Simulation summary

r2SCAN + T-matrix and Boltzmann transport gives the point defect Ce_{Ga} in β-Ga2O3 (direction-averaged, octahedral Ga position, defect charge +1, N_defect = 1 x 10^20 cm^-3, carrier scattering of phonons omitted) (remark: this method missed its lab check on dopants that give free carriers; the defect's scattering is probably a little low) a lattice thermal conductivity at 200 K of 18.9 W/(m K), a lattice thermal conductivity at 400 K of 10.1 W/(m K) and a lattice thermal conductivity at 600 K of 7.07 W/(m K).